crystal; case; functional; remark; result
SiH2Cl2 on Si-terminated CoSi2(111) with 1.8 preadsorbed PF3 per nm²; surface cell area 1.12 nm²; rev-vdW-DF2; -; "Cl-Si bond length within the adsorbate 2.06 Å; longest Si-H bond length within the adsorbate 1.49 Å"
SiCl4 on Si-terminated NiSi2(111) with 5.2 preadsorbed CH2CHCH2 per nm²; surface cell area 1.15 nm²; rev-vdW-DF2; "the surface itself rearranges; the layer has a lower arrangement that the search missed; the search may have missed a lower arrangement of the layer"; Cl-Si bond length within the adsorbate 2.04 Å